With DFT-HSE06, we obtain for a sheet of WSSe (No. 164) (4-layer) a VBM depth below vacuum of 5.6 eV.